Calculated properties

Crystal, Symmetry, Case, Method, Result
cubic Gd2 Hf2 O7, Fd-3m, "In_Hf center, 1 in 8", PBEsol, unit-cell edge length a 10.49 Å; average bond length at the dopant site (6 nearest neighbors) 2.142 Å; ΔV/V (per-atom volumes) 0.234 %
tetragonal Au4 Ca5 In1, P4/mmm, "Pt_Au center (site 2 of 2), 1 in 16", r2SCAN, unit-cell edge length a 3.603 Å; unit-cell parameter c 18.68 Å; average bond length at the dopant site (8 nearest neighbors) 3.065 Å; ΔV/V (per-atom volumes) -0.633 %
AgCuGa2Se2Te2, C2, -, r2SCAN, unit-cell edge length a 8.428 Å; unit cell dimension b 11.62 Å; unit-cell parameter c 5.944 Å; conventional-cell β 134.2 °
tetragonal Hf1 Mo1 Nb2, P4/mmm, -, r2SCAN, unit-cell edge length a 3.250 Å; unit-cell parameter c 6.943 Å